DFT results

B2 IrAl (110) in No. 221, film 14.8 angstroms in thickness by PBE -> density of states within about 0.2 eV of the Fermi level 0.265 states/eV per atom
Nb3C2I in No. 164 by PET-OMAD-S (machine-learned potential) -> bulk modulus 176 GPa